We ran DFT-LDA on a neutral Si vacancy (site 5 of 6) in Ir3Ni5Si8 (Cm) (32-atom cell) and found that its density of states within about 0.4 eV of the Fermi energy is 0.301 states/eV per atom. When Fe at the Co position (4-fold site) in MgCo<sub>6</sub>AsP<sub>3</sub> (#187) (on 1 of 18 sublattice sites) is calculated with rev-vdW-DF2, the density of states within about 0.4 eV of the Fermi energy is 0.651 states/eV per atom, the spin polarisation of the electronic states near the Fermi level is -0.31 %, the total spin magnetic moment of the cell is 0.215 μ_B and the maximum site-projected spin moment is 0.043 μ_B. We ran GGA-PBEsol on Sn at the Zn position (site 3 of 4) in Mg<sub>3</sub>RhZn<sub>8</sub> (#160) (x_Sn = 3.12%) and found that its density of states within about 0.4 eV of the Fermi energy is 0.252 states/eV per atom. When A15 Cr<sub>3</sub>Rh (#223) is calculated with HSE, the density of states within about 0.4 eV of the Fermi energy is 0.951 states/eV per atom. When AuAl (#187) is calculated with PBEsol+D3(BJ), the density of states within about 0.4 eV of the Fermi energy is 0.279 states/eV per atom. We ran HSE on Cd at the Pd position (site 1 of 2) in NbWPd<sub>2</sub>Si<sub>2</sub> (#11) (on 1 of 8 sublattice sites) and found that its density of states within about 0.4 eV of the Fermi energy is 0.331 states/eV per atom. We ran r²SCAN on Zn at the Cu position (next to 8 Al, 1 Cu and 5 Ir) in Ir<sub>2</sub>Ni<sub>3</sub>Cu<sub>3</sub>Al<sub>8</sub> (#99) (on 1 of 6 sublattice sites) and found that its density of states within about 0.4 eV of the Fermi energy is 0.324 states/eV per atom. When ordered In<sub>0.6</sub>Al<sub>0.4</sub>As (#12) is calculated with HSE, the density of states within about 0.4 eV of the Fermi energy is 0.371 states/eV per atom. When a neutral P-on-Si antisite in Nb<sub>5</sub>Si<sub>2</sub>P (#69) (cell size N<sub>atoms</sub> = 32) is calculated with AM05, the density of states within about 0.4 eV of the Fermi energy is 0.545 states/eV per atom. We ran HSE on Fe<sub>4</sub>Pt<sub>4</sub>Ni<sub>5</sub> (#2) and found that its density of states within about 0.4 eV of the Fermi energy is 0.289 states/eV per atom, its spin polarisation of the electronic states near the Fermi level is -25.35 % and its maximum site-projected spin moment is 3.547 μ_B. When a neutral Ni-on-Sn antisite (6-fold site) in CuNi<sub>3</sub>Sn<sub>2</sub>Sb (#8) (cell size N<sub>atoms</sub> = 35) is calculated with r2SCAN+rVV10, the density of states within about 0.4 eV of the Fermi energy is 0.551 states/eV per atom. When Y<sub>3</sub>Ag<sub>8</sub> (#12) is calculated with GGA-PBEsol, the density of states within about 0.4 eV of the Fermi energy is 0.475 states/eV per atom, the polycrystalline shear modulus in the Voigt-Reuss-Hill approximation is 23.31 GPa, the VRH Young's modulus is 64.29 GPa, the ν<sub>H</sub> is 0.379, the polycrystalline longitudinal sound velocity is 3.713 km s⁻¹ and the v<sub>t</sub> (polycrystal) is 1.639 km s⁻¹. We ran GGA-PBEsol on Au<sub>2</sub>Cu<sub>8</sub>Si (#12) and found that its density of states within about 0.4 eV of the Fermi energy is 0.310 states/eV per atom, its polycrystalline shear modulus in the Voigt-Reuss-Hill approximation is 39.53 GPa, its VRH Young's modulus is 110.0 GPa, its ν<sub>H</sub> is 0.392, its polycrystalline longitudinal sound velocity is 4.450 km s⁻¹ and its v<sub>t</sub> (polycrystal) is 1.877 km s⁻¹. When Cr substituting for Sn in A15 V3Sn (Pm-3n) (1 in 8) is calculated with r²SCAN, the density of states within about 0.4 eV of the Fermi energy is 1.173 states/eV per atom. When a neutral vacancy on the Au sublattice in Au<sub>4</sub>In<sub>5</sub>Sn<sub>3</sub> (#42) (cell size N<sub>atoms</sub> = 24) is calculated with r²SCAN (remark: doubtful), the density of states within about 0.4 eV of the Fermi energy is 0.335 states/eV per atom. When Sb at the Cu position in Cu3Au-type PtCu<sub>3</sub> (on 1 of 24 sublattice sites) is calculated with HSE, the density of states within about 0.4 eV of the Fermi energy is 0.192 states/eV per atom. When Mn substituting for Cu in θ-Al2Cu (I4/mcm) (6.25% Mn) is calculated with v2-sregTM, the density of states within about 0.4 eV of the Fermi energy is 0.379 states/eV per atom, the spin polarisation of the electronic states near the Fermi level is -1.66 %, the total spin magnetic moment of the cell is 2.716 μ_B and the maximum site-projected spin moment is 2.367 μ_B. When Zn at the Mg position in MgYRh (#62) (on 1 of 8 sublattice sites) is calculated with r²SCAN, the density of states within about 0.4 eV of the Fermi energy is 0.486 states/eV per atom. We ran GGA-PBEsol on Ir substituting for Pt (next to 3 Hf, 1 In and 8 Pt) in HfPt4In (P21/m) (1 in 16) and found that its density of states within about 0.4 eV of the Fermi energy is 0.455 states/eV per atom. When Ag at the Pd position (11-fold site) in Pd<sub>7</sub>SnGe<sub>2</sub> (#69) (on 1 of 21 sublattice sites) is calculated with GGA-PBEsol, the density of states within about 0.4 eV of the Fermi energy is 0.341 states/eV per atom. We ran GGA-PBEsol on a neutral Nb-on-vanadium antisite in NbVC (#12) (cell size N<sub>atoms</sub> = 36) and found that its density of states within about 0.4 eV of the Fermi energy is 0.596 states/eV per atom. We ran GGA-PBEsol on a neutral Mo vacancy (site 5 of 5) in WMo11 (Immm) (24-atom cell) and found that its density of states within about 0.4 eV of the Fermi energy is 0.680 states/eV per atom. When a neutral Pt-on-Fe antisite in Fe<sub>2</sub>CoPt<sub>9</sub> (#123) (cell size N<sub>atoms</sub> = 48) is calculated with r²SCAN (remark: not the ground state), the density of states within about 0.4 eV of the Fermi energy is 0.780 states/eV per atom, the spin polarisation of the electronic states near the Fermi level is -18.50 %, the total spin magnetic moment of the cell is 45.3 μ_B and the maximum site-projected spin moment is 3.573 μ_B. We ran AM05 on a neutral vacancy on the Hf sublattice in HfMoCr<sub>4</sub> (#216) (cell size N<sub>atoms</sub> = 24) and found that its density of states within about 0.4 eV of the Fermi energy is 0.875 states/eV per atom. When Cd at the Al position (3-fold site) in Ba<sub>2</sub>Sr<sub>3</sub>Al<sub>5</sub>Sn (#187) (on 1 of 20 sublattice sites) is calculated with GGA-PBEsol (remark: doubtful), the density of states within about 0.4 eV of the Fermi energy is 0.433 states/eV per atom. We ran AM05 on U<sub>2</sub>Co<sub>3</sub>Ge (#194) and found that its density of states within about 0.4 eV of the Fermi energy is 1.659 states/eV per atom and its maximum site-projected spin moment is 0.001 μ_B. When Ta<sub>6</sub>WC<sub>7</sub> (#12) is calculated with HSE03, the density of states within about 0.4 eV of the Fermi energy is 0.305 states/eV per atom. When a neutral vacancy on the W sublattice (V_W) in niobium tungsten titanium carbide (NbWTi₂C₄) (R3̄m, No. 166) (supercell of 32 atoms) is calculated with mTASK, the density of states within about 0.4 eV of the Fermi energy is 0.246 states/eV per atom. When Pt at the Au position in Au<sub>2</sub>CuSn<sub>3</sub> (#63) (x_Pt = 25%) is calculated with HSE, the density of states within about 0.4 eV of the Fermi energy is 0.320 states/eV per atom. When N at the O position in Sr<sub>2</sub>ZrAlO<sub>6</sub> (#139) (on 1 of 18 sublattice sites) is calculated with HSEsol, the density of states within about 0.4 eV of the Fermi energy is 0.135 states/eV per atom. We ran GGA-PBEsol on a neutral Ge-on-Si antisite in Ba<sub>2</sub>CuGeSi<sub>2</sub> (#69) (cell size N<sub>atoms</sub> = 24) and found that its density of states within about 0.4 eV of the Fermi energy is 0.390 states/eV per atom. We ran BLYP on F substituting for O (next to 2 Ti and 1 W) in WTiO4 (I-4m2) (25% F) and found that its density of states within about 0.4 eV of the Fermi energy is 0.392 states/eV per atom.